crystal; case; functional; remark; result
zincite (ZnO); C atom occupying a Zn lattice site (C_Zn), off-centre C configuration, q = +2, n_def = 1 × 10^20 cm^-3, phonon–electron scattering omitted; PBEsol (partly with r2SCAN force constants) + T-matrix and Boltzmann transport; "the same calculation in r2SCAN missed its lab check on dopants that give free carriers; the defect's scattering is probably a little low; rough, as an atom is too loosely held to be harmonic"; "average rate of phonon scattering by defects at 1.5 THz 170 ns⁻¹; average rate of phonon scattering by defects at 2 THz 100 ns⁻¹; average rate of phonon scattering by defects at 3 THz 110 ns⁻¹; average rate of phonon scattering by defects at 4 THz 110 ns⁻¹"
4H-SiC; Al atom occupying a C lattice site (Al_C), 4H phase, 1×10²⁰ cm⁻³ defects on C h sites, charge state -1, without free-carrier scattering; PBEsol (partly with r2SCAN force constants) + T-matrix and Boltzmann transport; "the same calculation in r2SCAN missed its lab check on dopants that give free carriers; the defect's scattering is probably a little low; from a small supercell, whose images affect the defect strongly"; "average rate of phonon scattering by defects at 2 THz 0.45 ns⁻¹; average rate of phonon scattering by defects at 3 THz 2.8 ns⁻¹; average rate of phonon scattering by defects at 4 THz 16 ns⁻¹; average rate of phonon scattering by defects at 6 THz 170 ns⁻¹; average rate of phonon scattering by defects at 8 THz 180 ns⁻¹; average rate of phonon scattering by defects at 12 THz 130 ns⁻¹"
cubic diamond (C); Ti interstitial (Ti_i), charge state 0, 1×10²⁰ defects per cm³; HSE06 (partly with r2SCAN force constants) + T-matrix and Boltzmann transport; "the same calculation in r2SCAN missed its lab check; from a small supercell, whose images affect the defect strongly"; "average rate of phonon scattering by defects at 4 THz 1.2 ns⁻¹; average rate of phonon scattering by defects at 6 THz 8.6 ns⁻¹; average rate of phonon scattering by defects at 8 THz 64 ns⁻¹; average rate of phonon scattering by defects at 12 THz 200 ns⁻¹; average rate of phonon scattering by defects at 16 THz 230 ns⁻¹; average rate of phonon scattering by defects at 24 THz 230 ns⁻¹"
sapphire (Al2O3); P atom occupying an O lattice site (P_O), charge 0, 1 unpaired e⁻, defect conc. 1E20/cm³; HSE06 (partly with r2SCAN force constants) + T-matrix and Boltzmann transport; "the same calculation in r2SCAN missed its lab check; leaves out scattering by the defect's spin or reorientation"; "average rate of phonon scattering by defects at 2 THz 1.3 ns⁻¹; average rate of phonon scattering by defects at 3 THz 8.4 ns⁻¹; average rate of phonon scattering by defects at 4 THz 45 ns⁻¹; average rate of phonon scattering by defects at 6 THz 240 ns⁻¹; average rate of phonon scattering by defects at 8 THz 180 ns⁻¹; average rate of phonon scattering by defects at 12 THz 190 ns⁻¹"